Simulation summary

formula	space group	case	functional	e²qQ/h for ¹¹B [MHz]	atomic spin population (Voronoi partitioning) [electrons]
BN	F-43m	vacancy of B, charge -1, spin 1, about Cs symmetry, nucleus: B with 4 N at 1.51 to 1.58 Å, 1.51 Å from the atom with the most spin, mean of 2 alike	r2SCAN on HSE06 geometries	-0.48	-0.009